hydroxylated (101) face of α-cristobalite SiO2 with 4.9 OH nm⁻² present as single silanols, band of the Si-O stretch of O bonded to Hf and Si (mixed with the Hf-O stretch of O bonded to Hf and Si; one mode per cell) at the reacting site before the step O-HfBr3* + H2S → O-HfBr2(SH)* + HBr (earlier: HfBr4 binds at O-H and loses Br as HBr), slab model with a cell area of 1.6 nm² / r²SCAN+rVV10 (remark: such values missed their lab check in r2SCAN+rVV10) / harmonic vibrational wavenumber ν̃: 1024 1/cm / ω_harm (D in place of H): 1025 1/cm